Simulation summary

At the r²SCAN level, Al3AsSb2 (I-4m2) (-3.6% biaxial strain in the (001) plane) shows a perpendicular strain ε_⊥ along the (001) normal of 3.350 %. According to r²SCAN, tetragonal Cu2HgPbS4 (I-42m, tetragonal) (+1% biaxial strain parallel to (001)) has a perpendicular strain ε_⊥ along the (001) normal of -1.405 %. According to r²SCAN, tetragonal Ag2GeHgTe4 (I-4, tetragonal) (+1.5% biaxial strain parallel to (001)) has a perpendicular strain ε_⊥ along the (001) normal of -2.147 %. At the r2SCAN+D3(BJ) level, monoclinic ordered GeS0.5Te1.5 (Cm, monoclinic) (+0.8% biaxial strain parallel to (001)) (remark: doubtful: a label or description may not fit the structure that was computed) shows a perpendicular strain ε_⊥ along the (001) normal of 0.130 %. At the r²SCAN level, tetragonal CGe4Sn (I-4m2, tetragonal) (+1.5% biaxial strain parallel to (001)) shows a perpendicular strain ε_⊥ along the (001) normal of -1.168 %. At the r²SCAN level, BaNiSn3 (I4mm) (-1% biaxial strain in the (001) plane) shows a perpendicular strain ε_⊥ along the (001) normal of 0.718 %. At the r²SCAN level, chalcopyrite CuInS2 (I-42d, tetragonal) (+1.5% biaxial strain parallel to (001)) shows a perpendicular strain ε_⊥ along the (001) normal of -1.998 %. At the r²SCAN level, LuCoIrGe2 (I-4m2) (-1.5% biaxial strain in the (001) plane) shows a perpendicular strain ε_⊥ along the (001) normal of 1.230 %.